First-principles data

ordered MnS0.5Se0.5 in No. 21, +2.25% shear strain between [001] and [100]
functional: RPBE
magnetization M: 0.00 Bohr magnetons per atom

ordered Zr0.125Ti0.875N in No. 12, -0.5% biaxial strain in the (001) plane
functional: DFT (PBEsol)
V/N: 9.6 A^3/atom

CrB-type CaSi in Cmcm, at 6 GPa
functional: DFT-LDA
remark: doubtful
⟨v_F⟩: 3.369 10⁵ m/s

ordered TiGa0.5Al0.5 in No. 65, +1.5% biaxial strain in the (100) plane, other dimensions held
functional: DFT (PBE)
DOS within ~0.2 eV of E_F: 0.844 states/eV per atom
⟨v_F⟩: 3.237 10⁵ m/s
elastic strain energy: 5.912 meV/atom
mean biaxial stress (tension positive): 3.788 GPa

MoP in No. 225
functional: LDA (VWN)
DOS within ~0.2 eV of E_F: 1.192 states/eV per atom
⟨v_F⟩: 3.894 10⁵ m/s

Ca3AsSb in No. 25
functional: B3LYP
calculated energy band gap: 1.76 eV

TiNbO4 in No. 115, at 1.5 GPa
functional: PET-OMat-S (machine-learned potential)
V/N: 10.5 A^3/atom

HfWN2 in No. 187, at 8 GPa
functional: r2SCAN meta-GGA
DOS within ~0.2 eV of E_F: 0.214 states/eV per atom
⟨v_F⟩: 2.893 10⁵ m/s